Simulation summary

At the RPBE on r2SCAN geometries level, one impact of a neutral 75 eV Ar atom on initially bare Si(100), with buckled dimers (p(2×2)), after adding 13.5 F per nm² (incident along the normal, aimed at a point 0.1 Å from the middle of the widest gap between the top atoms, on a line that passes 1.44 Å from F 0.5 Å below the top and 0.89 Å from Si 3.5 Å below the top, slab at 0 K, at the moment of the greatest force on the projectile) (remark: not checked against measurements; one trajectory, not a mean) shows a potential energy (relative to the slab at rest and the projectile far away) of 33.73 eV.